Simulation summary

Calculations on Hf₃O₄ (#119) with r²SCAN yield a formation energy of -2.8 eV per atom.
Calculations on ZnPt₂Ni (#123) with r²SCAN yield a formation energy of -0.4 eV per atom.
Calculations on GaAl2MoTe6 (C2) with r2SCAN+rVV10 yield a formation energy of -0.3 eV per atom.
With r²SCAN, we obtain for CrTaTi (#63) a formation energy of 0.1 eV per atom.
With r2SCAN+U, we obtain for beta-Fe₂O₅P a formation energy of -2.1 eV per atom.
Calculations on Be₂SiSe₄ (#82) with r2SCAN+rVV10 yield a formation energy of -0.7 eV per atom.
Calculations on CrAlCu₂O₄ (#164) with r2SCAN+U yield a formation energy of -2.1 eV per atom.
With r²SCAN, we obtain for TiGa₅O₄ (#2) a formation energy of -1.6 eV per atom.